| compound | space group | functional | calculated band gap Eg [eV] |
|---|---|---|---|
| K2PbSnGeTe4 | #8 | HSE06 | 1.18 |